Q: What does PET-OMAD-S (machine-learned potential) give for rhombohedral Ga5N2As2Sb (No. 160)?
A: The incompressibility is 78 GPa.